Formula  Space group  System  Theory  Remark  Result
Tb-substituted Pbca Hf0.5Zr0.5O2 (antipolar orthorhombic), Tb/(all cations) = 18.8%, compensating O vacancy site fraction = 4.69%  -  fully relaxed, single Hf13Zr13Tb6O61 SQS  HSE06 on r²SCAN+rVV10 geometries  not checked against measurements; the antipolar phase is strongly distorted; a more distorted form of the stress-free antipolar phase is lower; 4f levels left out  computed band gap (counting any defect levels) 5.4 eV
T-phase (P42/nmc) HfO2 (101) film with 6 layers of metal ions and vacuum on both sides  -  indexed on a 3.6 × 3.6 × 5.2 Å cell, with 2 H2O taken up on each face, doped with 2 La for Hf and 1 O vacancy per 45 Å² cell, dopants in the outermost cation layer at the face with the lower vacuum level before doping  r²SCAN+rVV10  this method missed its lab check; includes the doped film's leaving its phase; includes a lasting rearrangement of the host; the doped film is only metastable with the dopants in the middle  segregation energy from the film's middle (negative if favorable) -0.710 eV per La
Si(111) slab with every first-layer Si singly terminated by Cl  -  O atom (in O2Ru; bonded to Ru) of reacted RuO4 (split into ClO2Ru (with Cl from the slab, on Si) and 2 × O (on Si)), at a coverage of 0.87/nm²  r²SCAN ΔSCF on r²SCAN+rVV10 geometries  not checked against measurements; other products may be lower  initial-state part of the O 1s shift (relative to O bonded to Ru in gaseous RuO4) 0.23 eV
trivalent silicon defect bonded to three oxygen atoms near the SiO2/Si(001) interface in model 4  -  3.3 Å into the amorphous SiO2 from interface 1, total charge 0, reaction: Si• + H2O → Si-OH + H  r²SCAN+rVV10  one path at one site in one model; the bonds that change differ from those named; a higher saddle may be missing; only one step of a longer route, starting from an intermediate; not checked against measurements  reverse barrier 0.59 eV
AlN(0001) slab with three F adatoms per four first-layer Al atoms  -  surface Al atom (bonded to 3 N and F; 1.8 Å below the adsorbate-free surface's top heavy atom) beside intact adsorbed H2O, at a coverage of 1.00/nm²  r²SCAN on r²SCAN+rVV10 geometries  the slab has an unscreened polarization field; a bond of the surface opens  Bader charge of Al (ground state) 2.42 e; Bader charge of Al (with the core hole, counting its charge) 2.67 e
α-quartz SiO2(10-10) covered with vicinal silanols at a density of 7.6 nm⁻²  -  band of the antisymmetric Si-O stretch of O bonded to two Si (one mode per cell) at the reacting site after the step O-H* + SiMe3(NMe2) → O-SiMe3* + HNMe2, in-plane cell area of 1.3 nm²  PBEsol  the product may have lower forms  mean length of the stretching bonds 1.656 Å
SiH3SiHSiH3 adsorbed on Ru/Si-terminated CsCl-type RuSi(110) precovered with 14.4 Si per nm²  -  0.97 nm² cell  rev-vdW-DF2  this method missed its lab check on clean surfaces; the surface itself rearranges  formation energy (against SiH4(g) and H2(g)) -0.66 eV
cubic Y2O3  -  defect pair of a hafnium-for-yttrium substitution and a fluorine-for-oxygen substitution, charge -1, spin 1/2, on the Y site with 6 O at a mean 2.28 Å, about C1 symmetry, nucleus: O with 4 Y at 2.23 to 2.28 Å, 4.06 Å from the atom with the most spin  HSE06  -  net p spin on the atom (in its PAW sphere) 0.013 electrons
zinc-blende InP  F-43m  S on P's site next to interstitial H, in its lowest form at each charge  HSE06  the pair may not be bound  lowest principal value of the elastic dipole (positive if it expands the crystal) (charge +2, Fermi level at the valence band top) 6.6 eV; middle principal value of the elastic dipole (positive if it expands the crystal) (charge +2, Fermi level at the valence band top) 7.0 eV; highest principal value of the elastic dipole (positive if it expands the crystal) (charge +2, Fermi level at the valence band top) 10.1 eV
SiCl3N(C(CH3)(NCH(CH3)2))(CH(CH3)2)* → iPr-amd* + SiCl3* on Ni/Si-terminated NiSi(010) (axes b < a < c)  -  iPr-amd: N,N'-diisopropylacetamidinate  harmonic transition-state theory on RPBE//rev-vdW-DF2  the path may rise further; may include a sideways shift of the top layer, which this method favours; only an estimate, as no saddle converged  log10 of the reaction probability per collision from the gas (300 °C) -27.3
AlAs (F-43m) with Zn on 3.12% of the Al sites (6.8×10²⁰ cm⁻³)  -  periodic array of neutral dopants, at the undoped r2SCAN lattice, no spin-orbit coupling  LAK on r²SCAN geometries  not checked against measurements  Fermi level below the valence band edge (undoped host with as many holes in jellium) 0.146 eV
Si-N bond breaking by H2O, with assistance from H3PO4, in the water-solvated SiF3-N(CH3)SiH3 cluster model of SiCN  -  3 added explicit waters, c(etchant) = 1 mol/L, associative path instead of the lowest path located  ωB97M-V/C-PCM//B3LYP-D4  this method missed its lab check; rough, as a constrained structure stands in for a saddle; ωB97M-V's Si-N barriers are far below those from measured etch rates  Gibbs energy barrier at 25 °C (largest rise from the reactants or any minimum reached first) 54.4 kJ/mol
β-Si3N4(0001) with 6.0 OH/nm² and 6.0 NH/nm²  -  band of the Si-O stretch of OH bonded to Si (2 modes per cell) at the reacting site before the step O-H* + SiMe3(NMe2) → O-SiMe3* + HNMe2, in-plane cell area of 1.5 nm²  PBEsol  not checked against measurements; rough, from few k-points  infrared intensity (per cell, summed over both in-plane directions) 320 km/mol
*Rh(CH2CHCH2)(CO)2 → *Rh(CH2CHCH)(CO)2 + *H on CO*-precovered Rh(211), 7.5 CO* nm⁻²  -  in-plane cell area 1.07 nm²  rev-vdW-DF2  this method missed its lab check on clean surfaces' barriers; the layer rearranges into a higher form than its reference, and a lower one may exist; the barrier may be too high, as the path starts above the reactants' lowest state  activation barrier from the adsorbed reactant 0.84 eV
ZnEt2 adsorbed on GaN(0001), with three F for every four top Ga atoms  -  molecular adsorption, coverage 0.95 nm⁻²  HSE06-D3//r²SCAN+rVV10  not checked against measurements; the slab has an unscreened polarization field; at best metastable, as a reacted form is lower in r2SCAN+rVV10; a bond of the surface opens  adsorption energy (negative if bound) -2.55 eV
h-BN-like Zn0.67Mg0.33O with 8.33% Sc and 4.17% compensating vacancies on the cation sublattice, constrained to be planar  -  fully relaxed, single Zn26Mg16Sc4O48 SQS  HSE06 on r²SCAN+rVV10 geometries  not checked against measurements  energy relative to the wurtzite phase 8.9 meV per formula unit
bare (100) face of MgO  -  surface Mg atom (bonded to 5 O, and to F of the adsorbate; 0.2 Å above the adsorbate-free surface's top heavy atom; one of 2 alike) beside reacted NF3 (split into FN (on Mg and O) and 2 × F (on Mg)), at a coverage of 0.71/nm²  r²SCAN ΔSCF on r²SCAN+rVV10 geometries  its lab check passed, but had no case like this; other products may be lower  core-level Mg 2p3/2 binding-energy shift (relative to the substrate's own line) 0.56 eV; initial-state part of the Mg 2p3/2 shift (relative to the substrate's own line) 0.27 eV; final-state (screening) part of the Mg 2p3/2 shift (relative to the substrate's own line) 0.29 eV
amorphous 1:4:1 indium-gallium-zinc oxide  -  O atom (neighbours Ga at 1.86 Å (which has 4 O), Ga at 1.91 Å (5 O), In at 2.17 Å (5 O)), undefected host, quenched structure no. 3, broadening width 1 eV, energies corrected to reproduce the experimental peak in ZnO  LAK with a full core hole on r²SCAN geometries  such values missed their lab check; a learned potential made the glass  peak energy of the O K-edge absorption (5th of 5 peaks) 545.9 eV
amorphous 5:1:3 indium-gallium-zinc oxide  -  O atom (bonded to 3 In and 1 Zn; 2.88 Å from the defect) at an O vacancy (charge +2; the missing O was bonded to 2 In and 2 Zn; nearest metals Zn at 2.4 Å, In at 2.6 Å, Zn at 2.6 Å, In at 2.7 Å and In at 3.3 Å)  LAK on r²SCAN geometries  such values missed their lab check; a learned potential made the glass; includes a lasting rearrangement of the glass  quadrupole coupling C_Q of ¹⁷O -2.19 MHz
a single Ni adatom at a close-packed step of Ir(100)  -  -  RPBE  the same calculation in r2SCAN+rVV10 missed its lab check on barriers; functionals disagree on its spin  hopping barrier on the upper terrace 0.776 eV; hopping barrier along the step's foot 0.706 eV; barrier for descending the step by a hop, from its upper edge 0.975 eV; Ehrlich-Schwoebel barrier by a hop (descent saddle less terrace saddle) 0.181 eV; barrier for descending the step by exchange, from its upper edge 1.558 eV; Ehrlich-Schwoebel barrier by exchange (descent saddle less terrace saddle) 0.764 eV
amorphous indium zinc oxide with an atomic In:Zn ratio of 1:5  -  O atom (bonded to 4 Zn; 3.18 Å from the defect) at interstitial H (charge -1; as H on metal; nearest metals Zn at 1.7 Å, Zn at 1.7 Å, Zn at 1.9 Å, Zn at 3.1 Å and Zn at 3.2 Å)  r2SCAN  not checked against measurements; a learned potential made the glass; usually not the lowest form at this charge; without the cell's charged background, about 0.2 eV higher per unit of positive charge; with the core hole its sign may differ  initial-state O 1s binding-energy shift (relative to its element's mean in the defect-free film) -0.05 eV; initial-state O 1s binding-energy shift (relative to the same atom without the defect) 0.13 eV
O vacancy near the interface of SiO2 on polar Al0.25Ga0.75N surfaces  -  1.1 Å into the amorphous SiO2 from interface 2, the N face, (000-1), of Al0.25Ga0.75N against SiO2, total charge 0, reaction: Si-Si + H2 → Si-H + H-Si  RPBE + transition-state theory with a kT/h prefactor  one path at one site in one model; not checked against measurements  log10 of the zero-point-corrected forward rate per second (at 125 °C) -19.3; log10 of the zero-point-corrected forward rate per second (at 400 °C) -5.9; log10 of the zero-point-corrected reverse rate per second (at 125 °C) -5.5; log10 of the zero-point-corrected reverse rate per second (at 400 °C) 2.3
gas-phase adduct of Ru(CH2CHCH2)2 with N2H4 preceding oxidative addition to form Ru(CH2CHCH2)2(NH2)2  -  multiplicity: singlet  ωB97M-V//ωB97X-D3(BJ)  not checked against measurements  enthalpy at 298 K relative to the separated reactants -106.0 kJ/mol
Pd2Si  P-62m  sodium-for-palladium substitution, lowest of the nonequivalent sites, elemental-reference or zero-vacancy-energy bounds for the rich limits, equilibrium with other compounds disregarded  PBEsol on r²SCAN geometries  not checked against measurements  solution energy (Pd-rich, Na from bulk Na) 1.12 eV; solution energy (Si-rich, Na from bulk Na) -0.03 eV